{"formula": "trigonal MgPbSnS3", "sg": "P3m1, no. 156", "case": "(11-20) face, d_slab = 4.0 Å", "xc": "HISS", "ionization potential [eV]": 5.8}
{"formula": "tetragonal Sr2Pt4PdGa3", "sg": "P-4m2, no. 115", "case": "V_Pt^× center (site 3 of 3), 30-atom supercell", "xc": "mBEEF", "near-Fermi-level density of states (DOS, window half-width ≈ 0.4 eV) [states/eV per atom]": 0.427}
{"formula": "orthorhombic YCuSnS3", "sg": "Ama2, no. 40", "case": "Ag_Cu center, 1 of 6 replaced", "xc": "PBEsol", "energy of substitution [eV]": 0.5}
{"formula": "monoclinic Hf3TaS4Se4", "sg": "Cm, no. 8", "case": "V_Se^× center (site 1 of 4), 24-atom supercell, referenced to the pure elements", "xc": "rVV10", "formation energy [eV]": 3.5}
{"formula": "monoclinic Cd4SnGeO8", "sg": "C2/m, no. 12", "case": "H_i^× center, 28-atom supercell, referenced to the pure elements", "xc": "BEEF-vdW", "remark": "doubtful: it includes the strain energy of another functional's geometry", "formation energy [eV]": 0.5}
{"formula": "trigonal Ru2Co3", "sg": "P3m1, no. 156", "case": "Ni_Ru center (site 4 of 4), 8.33% Ni doping", "xc": "PBEsol", "near-Fermi-level density of states (DOS, window half-width ≈ 0.4 eV) [states/eV per atom]": 1.098, "spin polarization P close to the Fermi level [%]": -14.94, "total spin moment per cell [Bohr magnetons]": 24.47, "largest atomic spin magnetic moment [Bohr magnetons]": 1.672}
{"formula": "SnGe9", "sg": "Cm", "case": "B substituting for Ge (site 4 of 5), 1 in 27", "xc": "PBEsol", "energy of substitution [eV]": 0.9}
{"formula": "trigonal Ti2SnPtS8", "sg": "P3m1, no. 156", "case": "V_Ti^× center (site 1 of 2), 36-atom supercell", "xc": "TASK", "remark": "doubtful: the moment doesn't fit the electron count, so bands are partly filled on this k-mesh", "total spin moment per cell [Bohr magnetons]": 2.875, "largest atomic spin magnetic moment [Bohr magnetons]": 0.391}
{"formula": "trigonal V4Se7S", "sg": "P3m1, no. 156", "xc": "r2SCAN+D3(BJ)", "near-Fermi-level density of states (DOS, window half-width ≈ 0.4 eV) [states/eV per atom]": 0.479, "spin polarization P close to the Fermi level [%]": 71.11, "largest atomic spin magnetic moment [Bohr magnetons]": 1.397}
{"formula": "monoclinic indium disilicate", "sg": "C2/m, no. 12", "case": "Zn_In center, 1 of 6 replaced", "xc": "HSE06", "theoretical largest gap near E_F [eV]": 3.526, "theoretical energy of the lowest unoccupied state relative to the highest occupied state [eV]": 1.153, "total spin moment per cell [Bohr magnetons]": 1, "largest atomic spin magnetic moment [Bohr magnetons]": 0.296}
{"formula": "rhombohedral VZrCN", "sg": "R-3m, no. 166", "xc": "HSE06", "near-Fermi-level density of states (DOS, window half-width ≈ 0.2 eV) [states/eV per atom]": 0.353}
{"formula": "antiperovskite Sr3SnO", "case": "Ag_Sr center, 1 of 24 replaced", "xc": "PBEsol", "remark": "doubtful", "energy of substitution [eV]": 1.8}
{"formula": "tetragonal Ni8Sb", "sg": "I4/mmm, no. 139", "case": "(001) face, d_slab = 5.4 Å", "xc": "MVS", "work function φ [eV]": 4.8}
{"formula": "monoclinic K3ScF6", "sg": "C2/m, no. 12", "xc": "LDA", "remark": "doubtful: it includes the strain energy of another functional's geometry", "formation energy per atom [eV/atom]": -3.6}
{"formula": "rhombohedral Mg2Pb5S4Se3", "sg": "R3m, no. 160", "case": "V_S^× center (site 3 of 4), 42-atom supercell", "xc": "HSE06", "average outward breathing displacement of the defect's nearest neighbours [Å]": -0.093, "largest displacement of a host atom [Å]": 0.129}
{"formula": "orthorhombic SrCaSn2O6", "sg": "Pmn2_1, no. 31", "case": "Na_Ca center, 1 of 4 replaced", "xc": "r2SCAN+rVV10", "remark": "doubtful", "total spin moment per cell [Bohr magnetons]": 0.197, "largest atomic spin magnetic moment [Bohr magnetons]": 0.019}
{"formula": "gamma2-Mn5Al8", "case": "Cr_Al center (next to 9 Al and 3 Mn), 1 of 16 replaced", "xc": "PBEsol", "energy of substitution [eV]": -0.9}
{"formula": "LaRhIn", "sg": "P-62m", "case": "(10-10) surface, 13.1 Å film", "xc": "PET-OMat-S (machine-learned potential)", "surface energy γ [J/m^2]": 0.8}
{"formula": "Ruddlesden–Popper NaPrTiO4", "case": "(100) face, d_slab = 3.7 Å", "xc": "r2SCAN", "largest atomic spin magnetic moment [Bohr magnetons]": 1.873}
{"formula": "monoclinic K2TlInO4", "sg": "P2/m, no. 10", "case": "In_Tl^× center, 32-atom supercell, referenced to the pure elements", "xc": "PBEsol", "formation energy [eV]": -2.2}
{"formula": "Cu2Si", "sg": "P-62m", "case": "(10-10) surface, 9.9 Å film", "xc": "HISS", "near-Fermi-level density of states (DOS, window half-width ≈ 0.2 eV) [states/eV per atom]": 0.245}
{"formula": "tetragonal ScZr4N5", "sg": "I4/m, no. 87", "case": "(110) face, d_slab = 20.3 Å", "xc": "r2SCAN+SOC", "near-Fermi-level density of states (DOS, window half-width ≈ 0.2 eV) [states/eV per atom]": 0.279}
{"formula": "MnCo2Al", "sg": "Fm-3m", "case": "Bi substituting for Mn, 1 in 8", "xc": "BEEF-vdW", "near-Fermi-level density of states (DOS, window half-width ≈ 0.4 eV) [states/eV per atom]": 0.623, "spin polarization P close to the Fermi level [%]": 54.63, "total spin moment per cell [Bohr magnetons]": 30.16, "largest atomic spin magnetic moment [Bohr magnetons]": 2.810}
{"formula": "orthorhombic Ca2MgPt4Ge3", "sg": "C222, no. 21", "case": "Cu_Pt center (site 2 of 3), 1 of 12 replaced", "xc": "r2SCAN", "unit cell dimension a [Å]": 5.942, "lattice parameter b [Å]": 5.924, "c-axis lattice parameter [Å]": 10.68, "mean dopant-site bond length (CN = 4) [Å]": 2.446, "relative variation of the volume per atom [%]": -0.470}